DFT results

crystal  system  functional  remark  result
am-InGaZnO4  Zn atom (bonded to 5 O; 3.91 Å from the defect) at an O vacancy (charge 0; the missing O was bonded to 1 In and 3 Zn; nearest metals Zn at 1.7 Å, Zn at 1.9 Å, In at 2.0 Å, Zn at 2.5 Å and Ga at 3.5 Å)  HSE06 on r2SCAN geometries  such values missed their lab check; a learned potential made the glass; it may ionize in a larger cell  ⁶⁷Zn NMR quadrupolar coupling parameter C_Q 23.5 MHz
the first transition state in the aqueous cleavage of the Si-N bond of Si(NH2)2F-NH2 (a cluster model of silicon nitride) by HF with H3O⁺  3 further explicit waters, etchant at 1 mol/L, its parts already together, associative path; at this point: Si-F forms and 3 H transfers  B3LYP-D4/C-PCM  -  Si–N distance to the leaving group 1.679 Å; absolute value of the imaginary frequency 136 cm^-1; Si···F distance for the bond being formed 2.433 Å; entering group–reaction centre–leaving group angle 79 °
Si dangling bond (backed by three N) near the interface of SiO2 on Si3N4  2.0 Å deep in a-Si3N4, measured from interface 1  HSE06  one site in one model; this method missed its lab check  thermodynamic transition level ε(+1/0) relative to the valence band maximum of amorphous Si3N4 1.11 eV; thermodynamic transition level ε(0/-1) relative to the valence band maximum of amorphous Si3N4 2.78 eV
perovskite-type SrTiO3  coherent epitaxial (110) film on SrMoO3, P1 symmetry, pseudocubic a ≤ b, single-domain state at 0 K and constant strain  PBEsol  the same calculation in r2SCAN+rVV10 missed its lab check; seems to include a switch that may be irreversible; the cell is polar, so this may be a frozen ferroelectric's response; r2SCAN+rVV10 missed a lab check of how strain shifts anatase's soft mode; omits the quantum motion that keeps real SrTiO3 non-polar  P_ind normal to the film (E = 1 MV/cm, softer sense) 25.73 μC/cm2; dielectric energy storage density under 1 MV/cm perpendicular to the film for the softer field sign 5.56 J/cm³
MoO2Cl2(ads) → MoOCl2(ads) + O(ads) on Mo(110) at a CH3 precoverage of 7.1 nm⁻²  periodic surface cell of 1.12 square nanometres  harmonic transition-state theory on RPBE//rev-vdW-DF2  the saddle has no imaginary mode on a rigid slab; may be too fast, as any rise to the separated fragments isn't counted  log10(k1/s⁻¹), forward step, T = 200 °C 12.7; log10(k1/s⁻¹), forward step, T = 300 °C 12.7; log10(k1/s⁻¹), forward step, T = 400 °C 12.7; log10 of the reactive uptake coefficient at 300 °C, excluding site blocking by the layer -5.6
intermediate in the aqueous cleavage of the Si-Br bond of Si(SiH3)3-Br (a cluster model of silicon after a halogen's etch) by HF  2 further explicit waters, etchant at 1 mol/L, associative path; at this point: adduct  B3LYP-D4/C-PCM  -  Si–Br distance to the leaving group 2.875 Å; length of the new Si-F bond 1.753 Å; angle between the newly formed bond and the leaving-group bond 180 °
gas-phase dissociative electron attachment e⁻ + SiCl2(SMe) → SiCl(SMe)⁻ + Cl  -  CCSD(T)//ωB97X-D3(BJ)  not checked against measurements  thermodynamic threshold (T = 0 K) 1.85 eV
Si(100)-(2×1), with one H on each dimer atom  reaction Si-H* + SiH2I2 → Si-I* + SiH3I, 1.18 nm² cell  optB88-vdW//r2SCAN+rVV10  not checked against measurements  reaction energy from the separated reactants to the adsorbed products -0.65 eV; reaction energy from the separated reactants to the separated products -0.31 eV; desorption energy of the gaseous by-product 0.34 eV